## CaGeO3 wollastonite, F substitutional on O (F_O), site 2i at 0.23 0.64 0.54, in the growth that favours it most
r2SCAN with HSE06 band edges results
defect formation energy ΔHD,q (q = +1, EF = EV): -2.22 eV
defect formation energy ΔHD,q (q = 0, EF = EV): 1.65 eV
defect formation energy ΔHD,q (q = -1, EF = EV): 4.81 eV

## CoF3 in C2/c, (31-1) surface, ending in 2 F over F
r2SCAN+U results
specific surface energy: 0.52 J m-2